Simulation summary

Q: What does transition-state theory on PBEsol with r2SCAN+rVV10's prefactor give for an isolated Zn adatom on H-terminated Si(100)-(2×1) (one H per dimer atom) (remark: the same calculation in r2SCAN+rVV10 missed its lab check on barriers; the prefactor is assumed, and may be tenfold off)?
A: The surface-diffusion hop rate per path, second-lowest-barrier direction, 25 °C is 4.7e+07 s⁻¹, the surface-diffusion hop rate per path, second-lowest-barrier direction, 100 °C is 5.5e+08 s⁻¹, the surface-diffusion hop rate per path, second-lowest-barrier direction, 250 °C is 9e+09 s⁻¹ and the surface-diffusion hop rate per path, second-lowest-barrier direction, 400 °C is 4.3e+10 s⁻¹.

Q: What does transition-state theory on r2SCAN+rVV10 give for a single Mg atom adsorbed on clean orthorhombic NiSi(010) (Pnma axes, b shortest) (remark: this method missed its lab check on barriers; probably depends on the cell's size; the thin slab distorts; the surface is metastable, as it has a lower form)?
A: The surface-diffusion hop rate per path, second-lowest-barrier direction, 25 °C is 4e-06 s⁻¹, the surface-diffusion hop rate per path, second-lowest-barrier direction, 100 °C is 0.018 s⁻¹, the surface-diffusion hop rate per path, second-lowest-barrier direction, 250 °C is 270 s⁻¹ and the surface-diffusion hop rate per path, second-lowest-barrier direction, 400 °C is 56000 s⁻¹.

Task: estimate the transition-state theory on r2SCAN+rVV10 result for a single In adatom on bare AlN(10-10) (remark: this method missed its lab check on barriers).
Answer: surface-diffusion hop rate per path, second-lowest-barrier direction, 25 °C 0.0011 s⁻¹, surface-diffusion hop rate per path, second-lowest-barrier direction, 100 °C 1.2 s⁻¹, surface-diffusion hop rate per path, second-lowest-barrier direction, 250 °C 3800 s⁻¹ and surface-diffusion hop rate per path, second-lowest-barrier direction, 400 °C 330000 s⁻¹

Q: What does transition-state theory on PBEsol with r2SCAN+rVV10's prefactor give for a single Bi adatom on clean InP(110) (remark: the same calculation in r2SCAN+rVV10 missed its lab check on barriers)?
A: The surface-diffusion hop rate per path, second-lowest-barrier direction, 25 °C is 0.00012 s⁻¹, the surface-diffusion hop rate per path, second-lowest-barrier direction, 100 °C is 0.22 s⁻¹, the surface-diffusion hop rate per path, second-lowest-barrier direction, 250 °C is 1200 s⁻¹ and the surface-diffusion hop rate per path, second-lowest-barrier direction, 400 °C is 140000 s⁻¹.

Task: estimate the transition-state theory on PBEsol result for a single F adatom on W(211) (remark: the same calculation in r2SCAN+rVV10 missed its lab check on barriers).
Answer: surface-diffusion hop rate per path, second-lowest-barrier direction, 25 °C 2.5e-12 s⁻¹, surface-diffusion hop rate per path, second-lowest-barrier direction, 100 °C 2.1e-07 s⁻¹, surface-diffusion hop rate per path, second-lowest-barrier direction, 250 °C 0.089 s⁻¹ and surface-diffusion hop rate per path, second-lowest-barrier direction, 400 °C 120 s⁻¹

Q: What does transition-state theory on r2SCAN+rVV10 give for a single Co adatom on the Mo(211) surface (remark: this method missed its lab check on barriers; functionals disagree on its spin; the slab's magnetism may be an artefact)?
A: The surface-diffusion hop rate per path, second-lowest-barrier direction, 25 °C is 1.2e-12 s⁻¹, the surface-diffusion hop rate per path, second-lowest-barrier direction, 100 °C is 9.7e-08 s⁻¹, the surface-diffusion hop rate per path, second-lowest-barrier direction, 250 °C is 0.039 s⁻¹ and the surface-diffusion hop rate per path, second-lowest-barrier direction, 400 °C is 49 s⁻¹.

Q: What does transition-state theory on RPBE give for one molybdenum adatom on a 1×1 commensurate tungsten overlayer two atomic layers thick on Ru(0001) (remark: not checked against measurements; probably depends on the cell's size; the added element's arrangement is assumed; the prefactor is assumed, and may be tenfold off)?
A: The surface-diffusion hop rate per path, second-lowest-barrier direction, 25 °C is 2.3e+09 s⁻¹, the surface-diffusion hop rate per path, second-lowest-barrier direction, 100 °C is 1.4e+10 s⁻¹, the surface-diffusion hop rate per path, second-lowest-barrier direction, 250 °C is 1.2e+11 s⁻¹ and the surface-diffusion hop rate per path, second-lowest-barrier direction, 400 °C is 4.2e+11 s⁻¹.

Q: What does transition-state theory on PBEsol with r2SCAN+rVV10's prefactor give for a single Bi adatom on the Cu(110) surface (remark: the same calculation in r2SCAN+rVV10 missed its lab check on barriers)?
A: The surface-diffusion hop rate per path, second-lowest-barrier direction, 25 °C is 4.8e-12 s⁻¹, the surface-diffusion hop rate per path, second-lowest-barrier direction, 100 °C is 2.6e-07 s⁻¹, the surface-diffusion hop rate per path, second-lowest-barrier direction, 250 °C is 0.062 s⁻¹ and the surface-diffusion hop rate per path, second-lowest-barrier direction, 400 °C is 59 s⁻¹.

Task: estimate the transition-state theory on RPBE with PBEsol's prefactor result for a single F adatom on the Rh(110) surface (remark: the same calculation in r2SCAN+rVV10 missed its lab check on barriers).
Answer: surface-diffusion hop rate per path, second-lowest-barrier direction, 25 °C 1.8e+09 s⁻¹, surface-diffusion hop rate per path, second-lowest-barrier direction, 100 °C 8.2e+09 s⁻¹, surface-diffusion hop rate per path, second-lowest-barrier direction, 250 °C 4.7e+10 s⁻¹ and surface-diffusion hop rate per path, second-lowest-barrier direction, 400 °C 1.2e+11 s⁻¹

Q: What does transition-state theory on PBEsol with r2SCAN+rVV10's prefactor give for a single Al adatom on bare rutile TiO2(110) (remark: the same calculation in r2SCAN+rVV10 missed its lab check on barriers; the adatom is metastable, as it's lower once it enters or rearranges the surface; depends on the slab's thickness)?
A: The surface-diffusion hop rate per path, second-lowest-barrier direction, 25 °C is 2.6e-20 s⁻¹, the surface-diffusion hop rate per path, second-lowest-barrier direction, 100 °C is 1.2e-13 s⁻¹, the surface-diffusion hop rate per path, second-lowest-barrier direction, 250 °C is 4.9e-06 s⁻¹ and the surface-diffusion hop rate per path, second-lowest-barrier direction, 400 °C is 0.082 s⁻¹.

Task: estimate the transition-state theory on rev-vdW-DF2 with r2SCAN+rVV10's prefactor result for a single Si adatom on bare NiAl(110) (remark: the same calculation in r2SCAN+rVV10 missed its lab check on barriers).
Answer: surface-diffusion hop rate per path, second-lowest-barrier direction, 25 °C 110 s⁻¹, surface-diffusion hop rate per path, second-lowest-barrier direction, 100 °C 15000 s⁻¹, surface-diffusion hop rate per path, second-lowest-barrier direction, 250 °C 4.1e+06 s⁻¹ and surface-diffusion hop rate per path, second-lowest-barrier direction, 400 °C 9.1e+07 s⁻¹

Q: What does transition-state theory on PBEsol with r2SCAN+rVV10's prefactor give for a single hydrogen atom supported on bare m-ZrO₂(1̄11) (remark: the same calculation in r2SCAN+rVV10 missed its lab check on barriers; it may desorb before it hops; the saddle lies beneath the surface)?
A: The surface-diffusion hop rate per path, second-lowest-barrier direction, 25 °C is 8.6e-18 s⁻¹, the surface-diffusion hop rate per path, second-lowest-barrier direction, 100 °C is 9.4e-12 s⁻¹, the surface-diffusion hop rate per path, second-lowest-barrier direction, 250 °C is 7.2e-05 s⁻¹ and the surface-diffusion hop rate per path, second-lowest-barrier direction, 400 °C is 0.46 s⁻¹.